Simulation summary

W3MoSe5Te3 [Pm] by MACE-MPA-0+D3(BJ) (machine-learned potential) -> incompressibility 64 GPa